* bare Mo(110) versus methylated amorphous SiO2 (SiOCH model) with 2.8 Si-CH3 per nm² and 1.4 OH per nm², initial uptake of MoCl5 after the inhibitor aniline (100 Pa; a full layer wherever it stays), precursor at 10 Pa: transition-state theory on optB88-vdW//r2SCAN+rVV10 (no better than guessing on published processes) (remark: r2SCAN+rVV10 missed its lab check on sticking probabilities; first steps on ideal surfaces, not a film's selectivity; one patch of a glass that a learned potential made; the slab may have a lower form; this approach missed its lab check on selectivity; uptake on SiOCH is rough) log10 of the relative uptake rate on Mo(110) versus SiOCH at 250 °C 2.3, log10 of the relative uptake rate on Mo(110) versus SiOCH at 550 °C 1.2